First-principles data

Q: What does rev-vdW-DF2 give for Sn3Pb3C4Ge2 (P3m1)?
A: The formation energy from the elements is 0.95 eV per atom.

Task: estimate the DFT-LDA result for ZrTi3Si4 (Pm) (+2% biaxial strain in the (100) plane).
Answer: DOS within ~0.4 eV of EF 0.412 states/eV per atom

Task: estimate the MACE-MPA-0 (machine-learned potential) result for FeMn7C2 (P4/mmm) (remark: without LO-TO splitting).
Answer: maximum zone-center phonon frequency (no LO-TO splitting) 646 cm-1

Q: What does DFT (PBE) give for Fe2PtPd (Cmcm)?
A: The DOS within ~0.4 eV of EF is 0.767 states/eV per atom, the spin polarization near EF is -52.30 %, the max. atomic spin moment ms is 2.964 μB and the energy difference ΔE with respect to the Pmmm ordered configuration is 0.760 meV atom⁻¹.